MnP-type NiGe, (010)-oriented surface, 7.0 Å thin film by PBE => WF 4.55 eV
In2AlAsSb2 (space group P3m1) by PBEsol (remark: doubtful) => density of states within about 0.4 eV of the Fermi energy 0.065 states/eV per atom
Ag4In7Bi (space group Amm2), Cd_{In} (site 2 of 5), doped with 14.3% cadmium by r²SCAN (remark: doubtful) => density of states within about 0.4 eV of the Fermi energy 0.331 states/eV per atom
Mg3H4O5 (space group P-3m1) by r²SCAN+D3(BJ) => unit-cell edge length a 3.062 Å, lattice parameter c 11.83 Å
AlB2-type NbB2, (11-20)-oriented surface, 7.7 Å thin film by WC (remark: doubtful: it includes the strain energy of another functional's geometry) => specific surface energy 2.97 J m⁻²
cubic SrF2 (space group Fm-3m) by LAK (remark: doubtful: it includes the strain energy of another functional's geometry) => E_form -4.34 eV per atom [expt.: formation enthalpy = -1216 kJ/mol (298 K)]
CdI2-type HfTe2, Lu_{Hf}, doped with 25% lutetium by PBE => density of states within about 0.4 eV of the Fermi energy 0.249 states/eV per atom
wurtzite LiBr (space group P63mc), (10-10) surface, 14.3 Å film by PET-MAD-S 1.6+D3(BJ) (machine-learned potential) => specific surface energy 0.28 J m⁻²
FeCo2O4 (space group Imma), Mn substituting for Co (4-fold site), 12.5% Mn by r²SCAN => unit-cell edge length a 5.807 Å, cell length b 5.884 Å, lattice parameter c 8.284 Å, ⟨d⟩ from the doped site to its 4 NNs 2.000 Å, volumetric strain based on volume per atom 1.115 %
HfBr4 (space group P2/c) by r²SCAN+D3(BJ) (remark: doubtful) => hole eff. mass (directional harmonic avg.) 1.225 m_e
cubic BN, Si_{B}, 1 in every 27 substituted by HSE06 (remark: doubtful) => cell spin magnetic moment 0.250 μ_B, largest local spin magnetic moment μ_spin 0.008 μ_B
LaIBr (space group P-6m2) by PBE+D3(BJ) (remark: doubtful) => density of states within about 0.4 eV of the Fermi energy 0.851 states/eV per atom